Calculated properties

Ti₂Ru (Cmcm, #63) by BEEF-vdW -> density of states within about 0.2 eV of the Fermi level 0.811 states/eV per atom
RuNiCuAl₂ (I4mm, #107), (110) slab, film thickness 8.4 Å by r2SCAN -> computed band gap 0.00 eV
V6Mo (R-3), (11-20) surface, 11.1 Å film by SCAN+rVV10 -> work function 4.25 eV
SrPb₂Ti₃O₉ (Pm, #6) by DD-RSH-CAM -> computed widest gap near the Fermi level 4.082 eV, computed gap between filled and empty levels 4.082 eV
Sc₃Zr₃FeBi₂ (P6̄2m, #189), neutral vacant Sc site (VSc), 27-atom host supercell by PBEsol+DMFT -> largest lasting moment of a d shell in the paramagnet 0.245 μB, largest instantaneous moment of a d shell 1.794 μB
KAuCl2 (C2/m) by HSE06 -> formation energy -1.22 eV/atom
face-centered cubic Pd, substitutional Pt (PtPd), site fraction 1/27 by vdW-DF-cx -> density of states within about 0.4 eV of the Fermi level 1.786 states/eV per atom
HfZr₃STe₇ (P3m1, #156), Lu substitutional on Hf (LuHf), site fraction 1/4 by rVV10 -> substitution energy -0.69 eV
W3S2Te4 (P-6m2) by rev-vdW-DF2 -> volume 23.6 Å³/atom
RuCo₂Ni₃Al₆ (Pmm2, #25), Ga substitutional on Ni (GaNi) (next to 8 Al, 5 Ni and 1 Ru), site fraction 1/6 by BLYP -> density of states within about 0.4 eV of the Fermi level 0.431 states/eV per atom, spin polarisation near the Fermi level -2.71 %, net spin moment of the cell 1.539 μB, largest spin moment on one atom 0.489 μB
Fe₅PtPd₃Ni (P4mm, #99), (110) slab, film thickness 7.5 Å by HSE03 (remark: doubtful: it includes the strain energy of another functional's geometry) -> surface energy 1.67 J/m2
SrNi10Au2B6 (P1), close pair by r2SCAN -> density of states within about 0.4 eV of the Fermi level 0.430 states/eV per atom, interaction energy of the pair (negative for attraction) -0.082 eV
Sn₃Te₂S₂ (P1̄, #2), Se substitutional on Te (SeTe), site fraction 1/10 by HSE06 (remark: doubtful: it includes the strain energy of another functional's geometry) -> substitution energy -0.19 eV
ZnS2C2O6F6 (R-3), sheet, 1 layer by HSE06+D3 -> mean electron effective mass 1.12 m_e
Mg₃Hf₂TiN₆ (C2/m, #12), (100) slab, film thickness 13.2 Å by HSE06 -> surface energy 1.15 J/m2
zinc-blende InAs, Ti substitutional on In (TiIn), site fraction 1/16 by r2SCAN (remark: doubtful: the run may have ended in a false, metastable or unconverged electronic or spin state) -> net spin moment of the cell 0.926 μB, largest spin moment on one atom 0.801 μB
C40 CrSi₂ by r2SCAN0+SOC -> computed widest gap near the Fermi level 2.174 eV, computed gap between filled and empty levels 2.174 eV; vs expt.: band gap = 0.35 eV (C40, thermal gap, resistivity and Hall effect)
Cd₂Hg₂Zn₃Te₇ (Cm, #8) by vdW-DF3-opt2 -> computed gap between filled and empty levels 0.032 eV
Ta3Ge2 (P4/mbm), neutral C interstitial, 30-atom cell by r2SCAN+D3(BJ)-ATM -> density of states within about 0.4 eV of the Fermi level 0.495 states/eV per atom
monoclinic Sr₂SiO₄, Ir substitutional on Si (IrSi), site fraction 1/4 by r2SCAN -> net spin moment of the cell 3 μB
SrHSBr (P63mc), (11-20) surface, 9.3 Å film by HSE06 -> ionization energy 6.77 eV
Ba₃Pd₃Cu, (001) thin film, roughly 15 angstroms thick, using the ordered phase's crystallographic axes, outermost palladium atoms replaced by zinc by HSEsol+SOC -> density of states within about 0.2 eV of the Fermi level 0.450 states/eV per atom
MnSbSe2Br (Pnma) by HISS (remark: not the ground state) -> computed band gap 2.07 eV
RhGaSb (F4̄3m, #216) by PBEsol -> volume 19.0 Å³/atom